Simulation summary

According to r²SCAN-D4//ωB97X-D3(BJ), the reactant complex of the gas-phase ligand exchange CuI + SiH3N(CH3)2 → Cu(N(CH3)2) + SiH3I (singlet) (remark: not checked against measurements) has an enthalpy at 298 K relative to the separated reactants of -164.0 kJ/mol.
At the PBE0-D3(BJ)//ωB97X-D3(BJ) level, the reactant complex of the gas-phase addition MoO2(acac)2 + H2O → MoO(acac)2(OH)2 (singlet; acac: acetylacetonate) (remark: not checked against measurements) shows an enthalpy at 298 K relative to the separated reactants of -30.5 kJ/mol.
At the ωB97M-V//ωB97X-D3(BJ) level, the reactant complex of the gas-phase protolysis RhCl3 + HI → RhCl2I + HCl (singlet) (remark: not checked against measurements; a ground state's spin is unsure) shows an enthalpy at 298 K relative to the separated reactants of -53.6 kJ/mol.
At the PW6B95-D3(BJ)//ωB97X-D3(BJ) level, an intermediate minimum on the potential energy surface for the gas-phase ligand exchange NbF5 + AlI3 → NbF4I + AlFI2 (singlet, with both the old and the new bonds) (remark: not checked against measurements) shows an enthalpy at 298 K relative to the separated reactants of -103.2 kJ/mol.
At the r²SCAN-D4//ωB97X-D3(BJ) level, the reactant complex of the gas-phase oxidative addition RhCl(PF3) + HI → RhHClI(PF3) (triplet) (remark: not checked against measurements) shows an enthalpy at 298 K relative to the separated reactants of -60.0 kJ/mol.
According to ωB97M-V//ωB97X-D3(BJ), the reactant complex of the gas-phase oxidative addition Rh(acac)(CO) + SiH2Cl2 → RhH(SiHCl2)(acac)(CO) (singlet; acac: acetylacetonate) (remark: not checked against measurements) has an enthalpy at 298 K relative to the separated reactants of -85.0 kJ/mol.
According to PBE0-D3(BJ)//ωB97X-D3(BJ), the product complex of the gas-phase protolysis Ir(MeCp)(chd) + N2H4 → Ir(NH2NH)(chd) + MeCpH (singlet; MeCpH: 1-methylcyclopentadiene, chd: 1,3-cyclohexadiene) (remark: not checked against measurements) has an enthalpy at 298 K relative to the separated reactants of 74.3 kJ/mol.
At the PBE0-D3(BJ)//ωB97X-D3(BJ) level, the reactant complex of the gas-phase ligand exchange Ir(MeCp)(chd) + AlCl3 → Ir(chd)Cl + Al(MeCp)Cl2 (singlet; chd: 1,3-cyclohexadiene) (remark: not checked against measurements) shows an enthalpy at 298 K relative to the separated reactants of -74.2 kJ/mol.
According to PBE0-D3(BJ)//ωB97X-D3(BJ), the reactant complex for HfCl4 + Si(OH)(NH2)3 → Hf(OSi(NH2)3)Cl3 + HCl in the gas phase (singlet; second reactant: a molecular model of a silanol on nitride; surface modeled: silicon nitride) (remark: not checked against measurements) has an enthalpy at 298 K relative to the separated reactants of -129.5 kJ/mol.
According to r²SCAN-D4//ωB97X-D3(BJ), the reactant complex of the gas-phase oxidative addition Ru(C2H5)Cp(CO) + Si2H6 → Ru(C2H5)(SiH3)2Cp(CO) (singlet) (remark: not checked against measurements) has an enthalpy at 298 K relative to the separated reactants of -104.7 kJ/mol.
At the PW6B95-D3(BJ)//ωB97X-D3(BJ) level, the pre-reactive complex in the gas-phase reaction of Si(CH3)3(OCH3) with Si(NH2)(OSiH3)3 to give Si(CH3)3(NH2) and Si(OCH3)(OSiH3)3 (singlet; second reactant: a molecular model of an amino group on oxide; surface modeled: silicon oxynitride) (remark: not checked against measurements) shows an enthalpy at 298 K relative to the separated reactants of -32.5 kJ/mol.
According to PBE0-D3(BJ)//ωB97X-D3(BJ), the CuCl···CH3OH precursor complex on the gas-phase protolysis pathway to Cu(CH3O) + HCl (singlet) (remark: not checked against measurements) has an enthalpy at 298 K relative to the separated reactants of -114.8 kJ/mol.